diamond cubic silicon, Y_i center, total magnetic moment 0 μB for q = +3 and 1 μB for q = +2 / HISS (remark: such barriers missed their lab check, and real ones can be far lower) / ΔEb for hole capture, q = +2 (classical, from potential energy curves along the configuration coordinate) 0.43 eV / activation barrier for capture of a hole at charge +2, Marcus model 0.50 eV
zinc-blende indium phosphide, Au_In center, total magnetic moment 2 μB for q = 0 and 1 μB for q = -1 / r²SCAN (remark: the spin is unsure; from an extrapolated curve; such barriers missed their lab check, and real ones can be far lower) / classical electron capture barrier at charge 0 from the configuration coordinate diagram 0.72 eV / ΔEb for hole capture, q = -1 (classical, from potential energy curves along the configuration coordinate) 0.17 eV